DFT results

Within B2GP-PLYP-D3(BJ)//ωB97X-D3(BJ), the gas-phase ion-pair formation e⁻ + Nb(O)Me2 → NbMe2⁺ + O⁻ + e⁻ (remark: not checked against measurements) is found to have a thermochemical threshold energy at 0 K of 13.18 eV.
Within RPBE//rev-vdW-DF2, adsorbed SiHF3 on Mo(110) (remark: the same calculation in rev-vdW-DF2 missed its lab check; some starts fell apart, so it may be short-lived) is found to have an adsorption energy (negative if bound) of 0.18 eV and a formation energy (against HF(g), SiH4(g) and H2(g)) of -3.34 eV.
Within scalar-relativistic CCSD(T), an isolated pair of neutral Xe atoms (lowest electronic state found, relative to the separate atoms) (remark: the same calculation in r2SCAN missed its lab check on noble gases' repulsion below 80 eV) is found to have an interaction energy (3.75 Å apart) of 0.064 eV and an interaction energy (4 Å apart) of 0.010 eV.
Within PBE0-D3(BJ)//ωB97X-D3(BJ), the gas-phase dissociation Ru(allyl)I(CO)3 → RuI(CO)3 + allyl (remark: not checked against measurements) is found to have a bond dissociation energy at 0 K of 2.45 eV.
Within HISS, H interstitial in amorphous In2O3 (model 5 (180 atoms/cell), Fermi level at E_C, reservoir ½H2) (remark: a learned potential made the glass; not checked against measurements) is found to have a formation energy at the most stable site (charge +1) of -1.44 eV, a formation energy at the most stable site (charge -1, counting only the hydride at -1) of 0.47 eV and a formation energy at the most stable site (charge -1, as a hydroxyl beside two trapped electrons) of -0.21 eV.
Ca on free-standing graphene with an O_4 divacancy (O substituting rim carbons) (at the first-order saddle point of the penetration path) was studied in r2SCAN+rVV10, where its distance from the sheet's mid-plane equals 1.12 Å, its Bader charge of Ca equals 1.62 e, its shortest Ca-O distance equals 2.11 Å, its shortest Ca-C distance equals 2.71 Å and its deformation energy of the sheet equals 2.12 eV.
The reaction Mo(CO)6 → Mo(CO)5* + CO at a full inhibitor layer of hexafluoroacetylacetone (enol) (bound by Hhfac + OH* → C5HO2F6* + H2O; 2.7 per nm²) on a-Al2O3 with a surface OH coverage of 7.2 per nm² (A = 1.11 nm², P = 10 Pa) was studied in transition-state theory on optB88-vdW//r2SCAN+rVV10 (remark: not checked against measurements; from a constrained structure, not a true saddle; one patch of a glass that a learned potential made; the slab has a lower form; with estimated vibrations), where its log10 of the rate constant of the reaction from the adsorbed state in s⁻¹ (250 °C) equals -55.6.
the gas-phase ligand exchange BCl3 + SiH2Cl2 → BHCl2 + SiHCl3 was studied in PW6B95-D3(BJ)//ωB97X-D3(BJ) (remark: not checked against measurements), where its activation enthalpy at 298 K (from separated reactants, singlet path) equals 86.3 kJ/mol.
Within PBEsol on r2SCAN+rVV10 geometries, perovskite SrTiO3 with 6 Ca for Sr in 8 formula units (one quasi-random cell, stress-free, space group P42mc, pseudocubic axes a ≤ b ≤ c) (remark: not checked against measurements) is found to have a mean Born effective charge of Ca along a of 2.50 e, a mean Born effective charge of Ca along b of 2.50 e, a mean Born effective charge of Ca along c of 2.56 e, a mean Born effective charge of Sr along a of 2.45 e, a mean Born effective charge of Sr along b of 2.45 e and a mean Born effective charge of Sr along c of 2.60 e.
An Ir substitutional on B (Ir(B)) in h-BN was studied in DFT-HSE06, where its distance from the Ir atom to its nearest neighbour, N (charge +2) equals 1.85 Å, its displacement of the Ir atom from the lattice site (charge +2) equals 1.14 Å, its distance from the Ir atom to its nearest neighbour, N (charge +1) equals 1.88 Å, its displacement of the Ir atom from the lattice site (charge +1) equals 1.19 Å, its distance from the Ir atom to its nearest neighbour, N (charge 0) equals 1.94 Å and its displacement of the Ir atom from the lattice site (charge 0) equals 1.28 Å.
Within ωB97M-V without VV10//ωB97X-D3(BJ), gaseous SiCl2(AsH3) (name: (arsine)dichlorosilicon) (remark: not checked against measurements) is found to have a mean static electronic polarizability of 14.5 Å³.
Within HSE06 (relaxed in HSE06), substitutional N at the O site in a-InGaZnO with In:Ga:Zn = 10:1:1 (O site, d(In–O) = 2.09, 2.15, 2.18 Å in the defect-free cell, E_F = E_CBM, chemical potentials from ½N2 and ½O2) (remark: a learned potential made the glass; not checked against measurements, and a related check on crystals missed; one site in one model) is found to have a formation energy (charge +1) of 5.13 eV, a formation energy (charge 0) of 4.52 eV and a formation energy (charge -1) of 4.24 eV.
Ni(acac)2 adsorbed on Al/Ni-terminated NiAl(110) precovered with 12.2 Al per nm² (1.64 nm² cell, acac: acetylacetonate) was studied in r2SCAN+rVV10//rev-vdW-DF2 (remark: the same calculation in rev-vdW-DF2 missed its lab check on clean surfaces; an adsorbed state may be short-lived; it binds differently on the clean surface), where its change in adsorption energy from the clean surface (positive if weaker) equals -1.20 eV.
Within LAK on r2SCAN geometries, an O atom (bonded to 1 In, 1 Ga and 1 Zn at 1.83 to 2.16 Å) in low-density a-InGaZnO4 model with ρ = 5.24 g·cm⁻³ (defect-free, melt-quenched sample 6) (remark: such values missed their lab check; a learned potential made the glass) is found to have a quadrupole coupling C_Q of ¹⁷O of 4.70 MHz.
N on O's site in monoclinic HfO2 in P21/c (on the O site with 3 Hf neighbours at a mean 2.08 Å, net spin 1 μB at charge 0 and 0 μB at charge -1, in a metastable form at charge -1) was studied in DFT-r2SCAN (remark: one charge is never the lowest (negative U); such values missed their lab check), where its relaxation energy (charge 0, from the geometry of charge -1) equals 1.03 eV, its Huang Rhys factor (charge 0, from the geometry of charge -1) equals 29, its effective phonon energy (charge 0, along the 0/-1 configuration coordinate) equals 29 meV, its relaxation energy (charge -1, from the geometry of charge 0) equals 1.09 eV, its Huang Rhys factor (charge -1, from the geometry of charge 0) equals 29 and its effective phonon energy (charge -1, along the 0/-1 configuration coordinate) equals 31 meV.
B3-type GaN with cation-site occupancies of 4.17% Mg and 4.17% Si (cell and ions relaxed to zero stress, single Ga44Mg2Si2N48 SQS cell) was studied in r2SCAN+rVV10, where its volume per cation site equals 22.52 Å³.